DFT results

Formula; Case; Theory; Remark; Chemical shift ΔE_b of the oxygen 1s binding energy relative to oxygen bonded to carbon in HCOOH vapour [eV]
OH-terminated α-cristobalite SiO₂(101) bearing 4.9 single Si–OH groups per square nanometer; "O atom (in CHCl3MoO2; bonded to C and Mo; accepting an H bond from O; one of 2 alike) of the adsorbed product of the step O-MoCl4* + HCOOH → O-MoCl3(O2CH)* + HCl (earlier: MoCl5 binds at O-H and loses Cl as HCl), adsorbed at a surface density of 0.61 × 10¹⁴ per cm²"; HSE06 ΔSCF on r²SCAN+rVV10 geometries; "not checked against measurements; the product may have lower forms"; -0.01